DFT results

According to LDA, alpha-Fe has a single-crystal elastic constant C12 of 206.1 GPa, a single-crystal elastic constant C44 of 153.3 GPa, a maximum local spin moment of 2.030 μ_B, a νH of 0.303, a longitudinal wave velocity of the polycrystalline aggregate of 6.834 km/s and a speed of sound (shear waves, polycrystal) of 3.630 km/s. In the lab, it shows a C12 of 146.5 GPa (α, single crystal, 293 K, ultrasonic), a C44 of 116 GPa (bcc, 250 K), an ordered moment of 2.2 μB (for Fe, polarized neutron diffraction), a Poisson's ratio of 0.3 (bcc), a longitudinal speed of sound of 5900 m/s (typical value) and a transverse speed of sound of 3240 m/s (298 K, Armco iron).
At the SevenNet-0 (machine-learned potential) level, Cu3Au-type MnNi3 shows a longitudinal wave velocity of the polycrystalline aggregate of 5.527 km/s, a speed of sound (shear waves, polycrystal) of 2.638 km/s and a Debye temperature ΘD from the average sound velocity of 394.1 K.
At the rVV10 level, Li2ReCl6 in No. 148 (remark: not the ground state) shows a density ρ of 3.562 g/cm3, an average nearest-neighbour interatomic distance of 2.408 Å, a lattice constant a of 6.242 Å, a unit-cell parameter c of 17.11 Å and a ⟨d⟩ from the Li site to its 3 NNs of 2.463 Å.
According to MACE-MPA-0+D3(BJ) (machine-learned potential), BaBrI in No. 216 (remark: without LO-TO splitting) has a highest Γ-point phonon frequency of 89 cm⁻¹.